Calculated properties

compound, space group, theory, remark, ω_max(Γ) [cm^-1]
CaAcGaO4, "I4mm, tetragonal", r2SCAN+D3(BJ), without LO-TO splitting, 682
Cd4HgS4Te, Imm2, HSE06, without LO-TO splitting, 276
Rb2CaCdAs2, "P-4m2, tetragonal", PET-MAD-S 1.6 (machine-learned potential), without LO-TO splitting, 229
ZrMo2O8, "C2/m, monoclinic", r2SCAN+D3(BJ), without LO-TO splitting, 998